Computed values

According to r2SCAN, Au₃Ag₂Zn₂ in C2/m, No. 12 has an enthalpy of formation of -0.12 eV per atom.

At the r2SCAN+SOC level, a neutral Sc-on-Ir antisite in Sc₃Ir₂Cu in P4/mmm, No. 123 (24-atom host supercell, chemical potentials taken from the elemental phases) shows a formation energy E_f of 3.03 eV.

At the rev-vdW-DF2 level, the (101̄0) facet of Zr₃Rh₂PdAl₃ in P6̄2m, No. 189 (film 6.2 angstroms in thickness) (remark: doubtful: it includes the strain energy of another functional's geometry) shows a surface energy per unit area of 2.23 J/m2.

At the EV93 level, the (100) facet of CaAuZn₃ in I4mm, No. 107 (film 4.1 angstroms in thickness) shows a WF of 2.97 eV.

According to HISS, the (110) facet of Sc₄ZrZn in P4/mmm, No. 123 (film 6.8 angstroms in thickness) has a mean density of states in a window of roughly ±0.2 eV centred on EF of 1.244 states/eV per atom.

At the BEEF-vdW level, Au₇CdInGa₂ in C2, No. 5 (remark: doubtful: it relaxed to a cell whose proportions differ from the given one's by over 8%) shows a theoretical band-gap energy of 0.00 eV.

At the GW (G₀W₀@r2SCAN) level, a neutral vacant Cl site (site 1 of 3) in CsAlCl₄ in Pnma, No. 62 (24-atom host supercell) shows a theoretical HOMO-LUMO energy gap ΔEHL of 4.149 eV.

At the MACE-MPA-0 (machine-learned potential) level, CaCo₂SiP in I4mm, No. 107 shows a volume per atom of 14.8 Å³ per atom.

According to PBEsol, the (100) surface of TiCuGeSi in P4/nmm (10.8 Å film) has a mean density of states in a window of roughly ±0.2 eV centred on EF of 0.636 states/eV per atom.

At the PBEsol level, a (110) film of CaScZnGa (about 7 Å thick, with Mg for the outermost Ca) shows a WF of 4.05 eV.

According to r2SCAN+rVV10, a sheet of WSnS2Te2 in Cm (3 layers) (remark: doubtful) has a WF of 5.45 eV.

According to r2SCAN, Li₄PtO₄ in I4/m, No. 87 has an enthalpy of formation of -1.55 eV per atom.

According to LDA, a (101)-oriented slab of FeAu₄ (~8 Å slab cut parallel to {551} of the cubic parent structure, with Ag occupying the outermost Au sites) has a WF of 4.89 eV.

According to PBEsol, the (100) surface of Si2CGe in C2 (6.9 Å film) has an ionization energy of 4.90 eV.

At the HSE06 level, an Ag substitutional on Pb in a sheet of PbI₂ (substituted fraction x = 1/12) (remark: doubtful: the run may have ended in a false, metastable or unconverged electronic or spin state) shows an ionization energy of 6.89 eV.

According to OFR2, the (001) facet of SrIr₄Ga₂Ge₄ in I4̄2m, No. 121 (film 13.4 angstroms in thickness) has a WF of 4.61 eV.

According to r2SCAN, a Ge substitutional on Al in HfZrInAl in P4mm, No. 99 (substituted fraction x = 1/8) has a mean density of states in a window of roughly ±0.4 eV centred on EF of 0.605 states/eV per atom.

According to SOGGA, the (112̄0) facet of CaHgO₂ in P6₃/mmc, No. 194 (film 8.9 angstroms in thickness) has an ionization energy of 4.57 eV.

At the HSE06+D3(BJ) level, Ta3Te2Se4 in Cm shows an enthalpy of formation of -0.76 eV per atom.

At the HSE06 level, the (11-20) surface of ScInTe2 in R-3m (10.4 Å film) (remark: doubtful: it includes the strain energy of another functional's geometry) shows a surface energy per unit area of 0.44 J/m2.

At the PBEsol level, Cu4Zn2Sn2SeS7 in P1 (close pair) shows a theoretical HOMO-LUMO energy gap ΔEHL of 0.000 eV.

At the PBEsol level, a Mg substitutional on In in Hf₃Ti₂In₃ in P6₃/mcm, No. 193 (8.33% Mg doping) shows a mean density of states in a window of roughly ±0.4 eV centred on EF of 1.117 states/eV per atom.

According to WC, ScZrNi₂ in Fm3̄m, No. 225 has a mean density of states in a window of roughly ±0.4 eV centred on EF of 0.925 states/eV per atom.

At the WC level, the (110) facet of NaPSe₃ in C2/m, No. 12 (film 12.0 angstroms in thickness) shows an ionization energy of 5.52 eV.